DFT results

r2SCAN+rVV10 run on bare TiN(100), reaction C2H5S* → C2H5* + S* at a full inhibitor layer of diethyl disulfide (bound by Et2S2 → 2 C2H5S*; 2.8 per nm²), 1.78 nm² cell finished: Bader charge of the reacting Ti atom at the transition state = 1.89 e, Bader charge of the reacting C atom at the transition state = -0.18 e, Bader charge of the reacting S atom at the transition state = -0.78 e